Calculated properties

At the DFT (r2SCAN) level, V<sub>2</sub>OH<sub>2</sub>F<sub>2</sub> (space group C2/c) (under +1.2% shear between [010] and [001]) (remark: doubtful) shows a CBM effective mass of 4.51 m₀.
At the DFT (PBEsol) level, MgGeSbAs (space group Ama2) (ordered, space group C2, 58% unlike pairs) shows a mean atomic volume of 28 Å3/atom.
At the DFT (r2SCAN) level, Mg<sub>3</sub>Y<sub>2</sub>CuAu (space group Amm2) shows a mean atomic volume of 23 Å3/atom.
According to DFT (r2SCAN), Mn3Pt (space group P63/mmc) has an average DOS within approximately ±0.2 eV of the Fermi level of 0.478 states/eV per atom.
At the DFT (r2SCAN) level, MgZrNi<sub>4</sub> (space group F-43m) shows a K<sub>0</sub> of 166 GPa.
According to RPA@r2SCAN, GeH4 (space group Cmcm) has an E<sub>f</sub> of 0.4 eV atom⁻¹.
At the r2SCAN+D3(BJ) level, C3Br5AuClN (space group P21/m) shows an E<sub>f</sub> of 0.1 eV atom⁻¹.
According to HSE06+BSE, zircon-type scandium orthovanadate (space group I4<sub>1</sub>/amd) (uniaxial strain ε = -3.6% along [001]) has a binding energy of the lowest zero-momentum exciton of 0.552 eV, a reflectance (589 nm) of 15.31 % and a real part of the complex refractive index at 589 nm of 2.286.